Simulation summary

Within r²SCAN, the (3 1 0) APB (R = 1/2[1 -1 1]) in CsCl-type OsAl (remark: not checked against measurements) is found to have an antiphase boundary energy of 0.329 J m⁻².